First-principles data

YZn₃ (001) surface (space group Pnma, orthorhombic), film thickness 9.9 Å
functional: HSE06 hybrid DFT
workfunction: 3.19 eV

Co₃O₁₂Te₄Zn (space group P1̄, triclinic)
functional: GGA-PBEsol
remark: not the ground state
enthalpy of formation: -0.94 eV per atom

Ba2CaB2Se3S3 (space group P1)
functional: HSE06 hybrid DFT
volume: 26.0 Å3/atom

AgBa₂LiP₂ (112̄0) surface (space group P6̄m2, hexagonal), film thickness 11.1 Å
functional: N12
calculated minimum vertical band gap: 0.636 eV

Cd₄Se₂Te₃Zn (112̄0) surface (space group R3m, rhombohedral), film thickness 8.8 Å
functional: r2SCAN meta-GGA
surface formation energy: 0.27 J m-2

ZrSn2S6 (space group P-31m), As substituting for S, 1 in 18
functional: DFT-LDA
total magnetic moment per cell: 0.946 Bohr magnetons
maximum site-projected spin moment: 0.584 Bohr magnetons

In₂Rh₂Zn (space group P4/mbm, tetragonal)
functional: HSE06 hybrid DFT
density of states within about 0.4 eV of the Fermi energy: 0.324 states/eV per atom

GaNiZr₄ (101) surface (space group P4/mcc, tetragonal), film thickness 6.1 Å
functional: r2SCAN meta-GGA
surface formation energy: 1.78 J m-2